Computed values

r2SCAN predicts that Ca₅Ga₆O₁₄ [#36] has a high-frequency dielectric constant ε_∞ (r2SCAN) of 3.22.
linear response in PBEsol predicts that ScAl₂Ge [#139] has an electron-phonon coupling strength of 0.27.
r2SCAN predicts that Rh2TiGe [I4/mmm] has an average volume per atom of 14.1 Å^3/atom.
r2SCAN predicts that AgCuAl₂Te₄ (101) [#82] (another termination) has an E_surf of 0.38 J m⁻².
r²SCAN, quasi-harmonic to first order gives MgPd₂ [#62] a mean linear thermal expansion coefficient at 300 K from r2SCAN of 13.7 ×10⁻⁶ K⁻¹, a mean α_L (r²SCAN, 300–1000 K) of 14.4 ×10⁻⁶ K⁻¹, a r2SCAN Grüneisen parameter γ at 300 K of 2.00 and a r2SCAN thermal pressure coefficient at 300 K of 5.10 MPa/K.
r2SCAN gives Ba₃SeO₆ [#148] (gap: HSE06, wavelength: 198, thickness: 500) a calculated Kane energy at the minimum direct band gap of 0.00 eV.
HSE06, of the electrons alone, at long wavelengths gives K6Ti2O7 [P21/c] a double refraction of 0.014 and an optical refractive index of 1.597.
r2SCAN predicts that Sc₃Ge₇ (131) [#65] has an E_surf of 0.89 J m⁻².
HSE06 predicts that Mg3Nb2O8 [I41/a] has a calculated bandgap energy of 5.27 eV.
r²SCAN+U+rVV10 predicts that MnFe₂Cl₈ [#12] has a calculated bandgap energy of 2.12 eV.
r2SCAN gives Zr₆ON [#163] an average volume per atom of 18.1 Å^3/atom.
r2SCAN gives Mo₃N₂ [#12] a V_zz(N) of -2.06 10²¹ V/m², a N quadrupolar asymmetry parameter η_Q of 0.34 and an upper NQR transition frequency ν_+ of ¹⁴N of 0.852 MHz.
r2SCAN gives Tb₂MnSe₄ [#227] (remark: 4f moments left out) a total magnetic moment per atom of 0.00 μB/atom.
r2SCAN gives MAX-phase Ta₂GaC a total magnetic moment per atom of 0.00 μB/atom.
r2SCAN gives NiPt₃Si₄ [#11] a phonon-limited resistivity at 300 K along the most conductive direction (r2SCAN) of 19.97 micro-ohm cm.
r²SCAN+rVV10 gives T2-MgAl₂C₂ [#164] a modulus of rigidity of 103 GPa and a Young's modulus of 249 GPa.
G0W0 with spin-orbit coupling predicts that TlAcO₃ [#11] has a calculated bandgap energy of 2.78 eV.
HSE06 gives Cd₄In₂O₇ [#194] a calculated bandgap energy of 1.37 eV.
HSE06 with spin-orbit coupling where it matters, over all directions gives Ba₃Ge₂P₄ [#14] an average electron effective mass of 0.81 m_0.
r2SCAN predicts that Nd2CoC [Immm] has an average volume per atom of 23.0 Å^3/atom.
r²SCAN with the gap of HSE06, with independent particles gives Sr₄Fe₄O₁₁ [#65] a thin-film extinction coefficient (k) at λ = 248 nm of 1.80 and a film RI at 248 nm of 1.51.
r2SCAN gives RaYInO₄ (001) [#29] (remark: may be polar) an E_surf of 1.19 J m⁻².
r2SCAN predicts that Fe₇Al₃ [#166] has an average volume per atom of 12.2 Å^3/atom.
r²SCAN+rVV10 gives ScInTe₃ [#36] a closest approach in energy of the top valence band to the next lower band around the VBM of 0.01 eV, a smallest principal effective mass of holes of 0.41 m_0, a highest hole effective mass in any crystal direction of 0.77 m_0, a magnitude of the exchange splitting of the valence band edge of 0.00 eV and a splitting between the top two valence bands at the VBM of 0.05 eV.